compound, space group, system, theory, remark, result, experimental value
AlW₂N₃, "P-6m2, hexagonal", -, DFT (PBEsol), -, volume 9.8 Å³ per atom, -
CoPtSi, "F-43m, cubic", -, SevenNet-0 (machine-learned potential), -, lowest optical phonon at the zone centre (negative if imaginary) 179.8 cm⁻¹, -
GaIn₅P₂As₄, "Cm, monoclinic", -, PET-OMAD-S+D3(BJ) (machine-learned potential), -, energy of formation -0.14 eV per atom, -
SnCdO₃, "C2/m, monoclinic", -, WC, -, theoretical band gap 0.64 eV, SnCdO3 (perovskite): band gap 3.0 eV
zinc-blende Si₀.₅Sn₀.₅, -, -, r2SCAN meta-GGA, doubtful: it includes the strain energy of another functional's geometry, energy relative to the Pm structure -22.20 meV/atom, -
AlKSiO₄, "P31c, trigonal", ε_biax = -3% in the (0001) plane, AM05, -, "hole mass (harmonic mean over directions) 1.877 m_e; energy relative to the unstrained cell 10.15 meV/atom; mean in-plane stress, positive in tension -3.981 GPa", -
GeSi₅C₆, "P31m, trigonal", ε_biax = +1% in the (10-10) plane, PBE+D3(BJ), -, theoretical smallest direct gap 2.325 eV, -
Ti3W2VN6, Amm2, -, DFT (PBE), -, lattice constant a 5.353 Å; lattice constant b 2.884 Å; lattice constant c 14.98 Å; density 9.282 g/cm³; mean distance to the nearest neighbour 2.115 Å; shortest distance from N to its first shell of neighbours 2.094 Å, -
Sn4S3Se, Imm2, "-3% uniaxial strain along [100], other dimensions held", rev-vdW-DF2, -, mean distance to the nearest neighbour 2.648 Å; shortest distance from S to its first shell of neighbours 2.615 Å; longest distance from S to its first shell of neighbours 2.905 Å, -
MoC₂, "P6₂22, hexagonal", -, MACE-MPA-0 (machine-learned potential), -, volume 9.0 Å³ per atom, -
CuCsCl₃, "C222₁, orthorhombic", -, DFT (PBEsol), -, theoretical band gap 0.35 eV, "CuCsCl3 (perovskite): optical gap 2.2 eV (film, direct, UV-Vis Tauc plot)"
Lu2ScAlO6, I4/m, -, DFT (PBEsol), -, lattice constant a 5.353 Å; lattice constant c 7.582 Å; density 7.916 g/cm³; mean distance to the nearest neighbour 1.964 Å, -